Simulation summary

## Li2TaNbO6 (R3)
GGA-PBE results
energy of mixing ΔE_mix (reference states: LiNbO3 and LiTaO3, both in space group R3c): 3.136 meV per atom